Calculated properties

crystal	case	theory	result
layered hexagonal (held flat) GaN with Sc on 33.3% of the cation sites, with the dopants confined to every second basal plane	stress-free, Ga32Sc16N48 cell	DFT-LDA	unit-cell parameter a 3.435 angstrom; unit-cell parameter c 4.461 angstrom
Cu in place of one Ni atom 3.8 Å below the Ni-terminated δ-Ni2Si(100) surface	axes b < a < c	rev-vdW-DF2	vertical position of Cu above the clean surface's outermost atoms -3.78 angstrom; shift of Cu from its lattice site 0.03 angstrom; distance from the copper atom to its nearest silicon neighbor 2.36 angstrom; distance from the copper atom to its nearest nickel neighbor 2.53 angstrom; Bader charge on Cu -0.13 e; maximum host-atom displacement Δr_max 0.09 angstrom